Ga₂BiSb (space group P4̄m2) by DFT-LDA → alloy formation enthalpy from the F4̄3m parent compounds GaSb and GaBi 6.298 meV/atom